Computed values

## Ta substituting for Al at the Σ3 (111)[1-10] symmetric tilt grain boundary in RhAl with the CsCl structure, lowest-energy site, one solute atom per 0.61 nm²
r2SCAN meta-GGA results
minimum Ta-Rh distance from the solute: 2.56 Å
minimum Ta-Al distance from the solute: 2.90 Å
Voronoi atomic volume of segregated Ta: 13.7 Å^3